DFT results

Q: What does r2SCAN give for LaCu2GaSi in I4mm?
A: The reflectivity (450 nm) is 44 %, the reflectivity (550 nm) is 45 %, the reflectivity (633 nm) is 51 % and the reflectivity (650 nm) is 52 %.